Simulation summary

Al on Ga's site near the interface of amorphous Al2O3 on β-Ga2O3(-201), site 2.3 Å deep in the β-Ga2O3 layer from interface 1 by r²SCAN (remark: one site in one model; shallow levels aren't counted) -> stable charge across the gap of β-Ga2O3 0.00 e